Task: estimate the r2SCAN with semicore states result for an O atom (bonded to 3 In at 2.00 to 2.12 Å) in amorphous In-Zn-O with In:Zn = 5:1 (quenched sample no. 6, free of defects) (remark: such values missed their lab check; a learned potential made the glass).
Answer: ¹⁷O NMR quadrupolar coupling parameter C_Q 3.65 MHz

Q: What does LAK on r2SCAN geometries give for an O atom (bonded to 1 In and 2 Ga; 2.91 Å from the defect) at interstitial H (charge +1; as a hydroxyl; nearest metals Ga at 2.3 Å, Ga at 2.5 Å, Ga at 2.6 Å, In at 2.8 Å and In at 2.9 Å) in amorphous In-Ga-O with In:Ga = 1:2 (remark: such values missed their lab check; a learned potential made the glass)?
A: The ¹⁷O NMR quadrupolar coupling parameter C_Q is 5.58 MHz.

Task: estimate the LAK on r2SCAN geometries result for an O atom (bonded to 2 In and 2 Zn; 3.01 Å from the defect) at interstitial H (charge -1; as H on metal; nearest metals Zn at 1.6 Å, Zn at 1.7 Å, Zn at 3.2 Å, Zn at 3.2 Å and Zn at 3.2 Å) in amorphous In-Zn-O with In:Zn = 1:2 (remark: such values missed their lab check; a learned potential made the glass; usually not the lowest form at this charge).
Answer: ¹⁷O NMR quadrupolar coupling parameter C_Q -1.87 MHz

Task: estimate the LAK on r2SCAN geometries result for an O atom (bonded to 3 Ga at 1.88 to 1.96 Å) in amorphous oxide with a metal composition of In:Ga:Zn = 2:3:1 (quenched sample no. 6, free of defects) (remark: such values missed their lab check; a learned potential made the glass).
Answer: ¹⁷O NMR quadrupolar coupling parameter C_Q 5.65 MHz

Task: estimate the HSE06 on r2SCAN geometries result for an O atom (bonded to 1 In, 1 Ga and 2 Zn; 2.93 Å from the defect) at an O vacancy holding one H (charge -1; as H on metal; the missing O was bonded to 1 Ga and 3 Zn; nearest metals Zn at 1.7 Å, Ga at 2.1 Å, Zn at 2.5 Å, Zn at 2.8 Å and In at 2.8 Å) in amorphous In-Ga-Zn oxide (In:Ga:Zn = 2:1:2) (remark: such values missed their lab check; a learned potential made the glass; it may ionize in a larger cell; metals trap two of the electrons, and in HSE06 such forms are almost never as stable as charge +1; the sign means little, as η is near 1).
Answer: ¹⁷O NMR quadrupolar coupling parameter C_Q 2.55 MHz

Task: estimate the r2SCAN meta-GGA result for an O atom (bonded to 2 In and 1 Zn; 3.40 Å from the defect) at an O vacancy (charge +2; the missing O was bonded to 2 In and 1 Ga; nearest metals Ga at 2.4 Å, In at 2.4 Å, In at 2.4 Å, Zn at 3.0 Å and In at 3.6 Å) in amorphous oxide with a metal composition of In:Ga:Zn = 1:2:1 (remark: such values missed their lab check; a learned potential made the glass).
Answer: ¹⁷O NMR quadrupolar coupling parameter C_Q -4.88 MHz and η$_{Q}$ 0.41

Task: estimate the LAK on r2SCAN geometries result for an O atom (bonded to 2 In and 1 Ga; 3.29 Å from the defect) at interstitial H (charge +1; as a hydroxyl; nearest metals Ga at 2.3 Å, In at 2.4 Å, Ga at 2.5 Å, In at 2.7 Å and Ga at 2.8 Å) in amorphous In-Ga oxide (In:Ga = 1:5) (remark: such values missed their lab check; a learned potential made the glass).
Answer: ¹⁷O NMR quadrupolar coupling parameter C_Q 4.41 MHz

Q: What does LAK on r2SCAN geometries give for an O atom (bonded to 3 Ga at 1.87 to 1.98 Å) in amorphous Ga-Zn oxide (Ga:Zn = 5:1) (defect-free, quenched sample 4) (remark: such values missed their lab check; a learned potential made the glass)?
A: The ¹⁷O NMR quadrupolar coupling parameter C_Q is 4.86 MHz.

Task: estimate the r2SCAN with semicore states result for an O atom (bonded to 4 In at 2.11 to 2.25 Å) in amorphous In-Ga-O with In:Ga = 2:1 (quenched sample no. 5, free of defects) (remark: such values missed their lab check; a learned potential made the glass).
Answer: ¹⁷O NMR quadrupolar coupling parameter C_Q -2.29 MHz

Q: What does LAK on r2SCAN geometries give for an O atom (bonded to 3 Ga; 3.29 Å from the defect) at an O vacancy (charge 0; the missing O was bonded to 3 Ga; nearest metals Ga at 1.6 Å, Ga at 1.7 Å, Ga at 1.8 Å, Ga at 3.2 Å and Ga at 3.4 Å) in a-Ga$_{2}$O$_{3}$ (remark: such values missed their lab check; a learned potential made the glass)?
A: The ¹⁷O NMR quadrupolar coupling parameter C_Q is 4.26 MHz.

Q: What does HSE06 on r2SCAN geometries give for an O atom (bonded to 4 In; to 3 In without the defect; 2.92 Å from the defect) at an O vacancy (charge +2; the missing O was bonded to 2 In, 1 Ga and 1 Zn; nearest metals Ga at 2.0 Å, In at 2.1 Å, Zn at 2.2 Å, In at 2.2 Å and In at 3.4 Å) in amorphous In-Ga-Zn oxide (In:Ga:Zn = 3:2:1) (remark: such values missed their lab check; a learned potential made the glass)?
A: The ¹⁷O NMR quadrupolar coupling parameter C_Q is -3.69 MHz.

Task: estimate the LAK on r2SCAN geometries result for an O atom (bonded to 1 In and 3 Zn at 1.95 to 2.18 Å) in amorphous In-Zn-O with In:Zn = 2:1 (quenched sample no. 4, free of defects) (remark: such values missed their lab check; a learned potential made the glass).
Answer: ¹⁷O NMR quadrupolar coupling parameter C_Q 2.80 MHz

Q: What does r2SCAN meta-GGA give for an O atom (bonded to 1 Ga and 3 Zn; to 1 Ga and 2 Zn without the defect; 3.33 Å from the defect) at an O vacancy holding one H (charge -1; as H on metal; the missing O was bonded to 1 Ga and 2 Zn; nearest metals Zn at 1.5 Å, Ga at 1.6 Å, Zn at 1.9 Å, Ga at 3.2 Å and Zn at 3.2 Å) in amorphous Ga-Zn oxide (Ga:Zn = 1:2) (remark: such values missed their lab check; a learned potential made the glass; metals trap two of the electrons, and in HSE06 such forms are almost never as stable as charge +1)?
A: The ¹⁷O NMR quadrupolar coupling parameter C_Q is 3.04 MHz and the η$_{Q}$ is 0.56.

Task: estimate the r2SCAN with semicore states result for an O atom (bonded to 2 Ga and 1 Zn at 1.85 to 1.94 Å) in amorphous Ga-Zn-O with Ga:Zn = 2:1 (quenched sample no. 3, free of defects) (remark: such values missed their lab check; a learned potential made the glass).
Answer: ¹⁷O NMR quadrupolar coupling parameter C_Q 5.67 MHz

Task: estimate the LAK on r2SCAN geometries result for an O atom (bonded to 1 In, 1 Ga and 1 Zn; 3.57 Å from the defect) at interstitial H (charge -1; as a hydroxyl; nearest metals Ga at 2.4 Å, In at 2.7 Å, Ga at 3.0 Å, Ga at 3.3 Å and Ga at 3.4 Å) in amorphous In-Ga-Zn oxide (In:Ga:Zn = 1:4:1) (remark: such values missed their lab check; a learned potential made the glass; metals trap two of the electrons, and in HSE06 such forms are almost never as stable as charge +1; includes a lasting rearrangement of the glass).
Answer: ¹⁷O NMR quadrupolar coupling parameter C_Q 4.27 MHz

Task: estimate the r2SCAN with semicore states result for an O atom (bonded to 2 In and 1 Ga at 1.87 to 2.33 Å) in amorphous In-Ga-O with In:Ga = 3:1 (quenched sample no. 7, free of defects) (remark: such values missed their lab check; a learned potential made the glass).
Answer: ¹⁷O NMR quadrupolar coupling parameter C_Q -3.48 MHz

Task: estimate the r2SCAN meta-GGA result for an O atom (bonded to 2 Ga and 1 Zn; 2.84 Å from the defect) at an O vacancy with one H 2.2 Å away (charge -1; as H on metal; the missing O was bonded to 2 Ga and 2 Zn; the metals nearest to the vacant site are Ga at 1.4 Å, Ga at 1.6 Å, Zn at 2.1 Å, Zn at 2.6 Å and Zn at 2.7 Å) in amorphous Ga-Zn-O with Ga:Zn = 1:1 (remark: such values missed their lab check; a learned potential made the glass; metals trap two of the electrons).
Answer: ¹⁷O NMR quadrupolar coupling parameter C_Q 5.19 MHz and η$_{Q}$ 0.66

Task: estimate the r2SCAN with semicore states result for an O atom (bonded to 1 In, 2 Ga and 1 Zn at 1.89 to 2.32 Å) in amorphous oxide with a metal composition of In:Ga:Zn = 2:1:3 (quenched sample no. 3, free of defects) (remark: such values missed their lab check; a learned potential made the glass).
Answer: ¹⁷O NMR quadrupolar coupling parameter C_Q -1.85 MHz

Task: estimate the r2SCAN with semicore states result for an O atom (bonded to 4 In at 2.13 to 2.45 Å) in amorphous oxide with a metal composition of In:Ga:Zn = 10:1:1 (quenched sample no. 6, free of defects) (remark: such values missed their lab check; a learned potential made the glass).
Answer: ¹⁷O NMR quadrupolar coupling parameter C_Q 2.30 MHz